Calculated properties

Formula  Symmetry  System  Functional  Remark  Result  measured
Cd7ZnSe5Te3  P3m1, No. 156  neutral interstitial O, 48-atom cell  HISS  -  theoretical widest DOS gap near the Fermi level E_F 1.366 eV; theoretical E_LUMO − E_HOMO 1.366 eV  -
Li2ZnSnSe4  Pc  Pb substituting for Li (site 1 of 2), 1 in 8  r2SCAN  -  theoretical widest DOS gap near the Fermi level E_F 1.117 eV; theoretical E_LUMO − E_HOMO 0.215 eV  undoped Li2ZnSnSe4 (monoclinic, Pc): band gap 2.0 eV
Ba2ZrPdO6  Fm-3m, No. 225  Zr-site Ta, 1 in 4  SCAN+rVV10  -  theoretical widest DOS gap near the Fermi level E_F 0.583 eV; theoretical E_LUMO − E_HOMO 0.000 eV  -
B1 lead sulfide  -  S-site I, 1 in 16  HSE06  -  theoretical widest DOS gap near the Fermi level E_F 0.743 eV; theoretical E_LUMO − E_HOMO 0.000 eV  undoped PbS (galena, Fm-3m): band gap 0.4 eV
H2NiC2N4  Pnnm, No. 58  Ni-site Sb, 1 in 4  DD-RSH-CAM  doubtful  theoretical widest DOS gap near the Fermi level E_F 1.927 eV  -
Ba2AgSbO6  I4/m  neutral O vacancy (5-fold site), 50-atom cell  HSE06  -  theoretical widest DOS gap near the Fermi level E_F 1.228 eV; theoretical E_LUMO − E_HOMO 0.443 eV  -
Ge3Si13  C2, No. 5  -  LDA  -  theoretical widest DOS gap near the Fermi level E_F 0.340 eV; theoretical E_LUMO − E_HOMO 0.340 eV  -
CdMn2Br6  -  sheet  GAM  -  theoretical widest DOS gap near the Fermi level E_F 2.557 eV; theoretical E_LUMO − E_HOMO 2.557 eV  -